{"formula": "a-InGaZnO₄ at a low density of 4.75 g/cm³", "case": "Zn atom (neighbours O at 1.84, 1.87 and 1.94 Å; nearest metal Ga at 2.71 Å; 2.36 Å from the defect) at an O vacancy (charge +2; the missing O was bonded to 1 In, 1 Ga and 1 Zn; nearest metals In at 2.3 Å, Zn at 2.4 Å, Ga at 2.7 Å, Zn at 2.9 Å and Zn at 3.5 Å)", "xc": "HSE06 on r2SCAN geometries", "remark": "such values missed their lab check; a learned potential made the glass; includes a lasting rearrangement of the glass", "quadrupole coupling C_Q of ⁶⁷Zn [MHz]": 51.5, "field-gradient asymmetry η": 0.55}